Q: What does r2SCAN meta-GGA give for Mg at the Σ17 (530)/[001] STGB of body-centered cubic Mo (substituting for Mo 3.0 Å from the boundary plane, one solute atom per 0.87 nm²) (remark: this method missed its lab check)?
A: The segregation energy from a substitutional site in bulk Mo (negative if bound) is -0.36 eV.